Task: estimate the r²SCAN+rVV10 result for AgRuF7 (silver ruthenium fluoride) (P21/c).
Answer: E_form -1.77 eV/atom

Task: estimate the r2SCAN result for L12 TiAl3.
Answer: degree of elongation of the equilibrium particle shape 1, Wulff shape flatness 1, area fraction of the dominant facet family in the Wulff shape 96 %, Wulff-shape surface energy Σγ_hkl A_hkl/ΣA_hkl 1.086 J m⁻², formation energy of a 5 nm nanoparticle -0.262 eV/atom and sphericity of the equilibrium crystal shape 0.86

Task: estimate the r2SCAN result for the (100) surface of rock-salt HfC (Fm-3m) (remark: on (100), O next to Hf, H to C).
Answer: dissociative chemisorption energy of H2O with fragments on neighbouring sites at the r²SCAN level -1.12 eV

Task: estimate the HSE06 result for Bi2In4O9 (Pbam).
Answer: computed minimum vertical gap between the valence and conduction bands 3.75 eV

Task: estimate the r²SCAN+D3 result for the (10-14) surface of α-LiGaO2.
Answer: depth of the valence band maximum below the vacuum level in semilocal DFT 6.44 eV and electron affinity χ from a semilocal functional 1.45 eV

Task: estimate the r2SCAN result for La2NiZn intermetallic (P21/m).
Answer: magnetic moment per atom 0.00 μB per atom

Q: What does r2SCAN give for the (102) surface of HoCoC (holmium cobalt carbide) (P42/mmc)?
A: The workfunction is 3.60 eV.

Task: estimate the the study of a defect (r²SCAN+rVV10, against HSE06's band edges) result for a Cl interstitial defect (Cl_i) in Ca2Bi10O17 (calcium bismuth oxide) (P1).
Answer: defect formation energy for a midgap Fermi level, minimized over the allowed atomic chemical potentials 1.50 eV and interstitial formation energy at mid-gap (elemental reference) -0.40 eV

Q: What does r2SCAN give for the (112) surface of NbRu (P4/mmm)?
A: The workfunction is 3.91 eV.

Q: What does r2SCAN give for the (100) surface of NaCl-type TmN (remark: 4f levels left out)?
A: The VBM depth below vacuum is 3.41 eV.

Task: estimate the r²SCAN+rVV10 result for the (100) surface of N6S5 (C2/c).
Answer: surface energy 0.16 J m⁻²

Q: What does r²SCAN+U give for LuCu4Al7O16 (lutetium copper aluminum oxide) (P2/m)?
A: The K0 is 188 GPa.

Task: estimate the an optimally tuned hybrid (PBE-based) result for AgCu2AsS4 (Pmn21).
Answer: tuned short-range Fock exchange fraction α 24.9 % and mean-square spread of the Wannier orbital chosen for optimal tuning 0.63 Å²

Task: estimate the DD-r²SCANH with spin-orbit coupling result for TlCu2TaS4 (Ama2).
Answer: computed electronic band gap 2.79 eV

Task: estimate the r2SCAN result for Ga6Si5 (R-3c).
Answer: volume per atom 18.9 Å^3/atom

Task: estimate the r2SCAN result for Sn2O3 (tin oxide) (R-3).
Answer: K0 29 GPa

Task: estimate the HSE06 result for LaGaSe2 (Pm).
Answer: computed electronic band gap 0.97 eV

Task: estimate the the study of a defect (r²SCAN+rVV10, against HSE06's band edges) result for a F interstitial defect (F_i) in HfSe2 (hafnium selenide) (P-3m1).
Answer: defect formation energy for a midgap Fermi level, minimized over the allowed atomic chemical potentials 1.62 eV and interstitial formation energy at mid-gap (elemental reference) -2.40 eV

Task: estimate the HSE06 with spin-orbit coupling where it matters, averaged at 300 K, over all directions result for SrCaGe (Pnma).
Answer: average hole effective mass (HSE06) 0.50 m_e

Q: What does r2SCAN give for W11Ru4 intermetallic (P42/mnm)?
A: The E_form is 0.08 eV/atom.

Task: estimate the r2SCAN result for ScMg2Pt intermetallic (Cmcm).
Answer: K0 80 GPa

Q: What does HSE06 give for Cs2HfO3 (cesium hafnium oxide) (Cmcm)?
A: The E_form is -2.50 eV/atom.

Q: What does r2SCAN give for Pt3Cu4 intermetallic (R-3)?
A: The magnetic moment per atom is 0.00 μB per atom.

Task: estimate the r2SCAN result for Dy4Hg (R-3m).
Answer: K0 41 GPa